First-principles data

compound & system & functional & remark & result \\
\hline
Mg diffusion along the coincidence-site-lattice interface between Cu(111) and O-terminated α-quartz SiO₂(0001) & commensurate 4:1 interface supercell, rotated 0°, SiO₂ strained 2.8%/2.8% & RPBE & the same calculation in r2SCAN missed its lab check; an idealized interface & migration barrier of the pair of substitutional Mg and a vacancy on Cu sites (along [-101]) 2.28 eV; migration barrier of the pair of substitutional Mg and a vacancy on Cu sites (along [1-21]) 2.28 eV; migration barrier of the Mg interstitial or interstitialcy (along [-101]) 1.00 eV \\
product complex of the gas-phase ligand exchange Ir(acac)3 + AlH3 → IrH(acac)2 + AlH2(acac) & singlet; acac: acetylacetonate & ωB97M-V//ωB97X-D3(BJ) & not checked against measurements & enthalpy at 298 K relative to the separated reactants -279.6 kJ/mol \\